Within PBE, the (110) surface of Ni3VS4 (space group P-43m) (another cut, no spin) is found to have an E_surf of 0.56 J/m². Within PBE, the (101) surface of SnTh2 (space group I4/mcm) is found to have an E_surf of 1.15 J/m².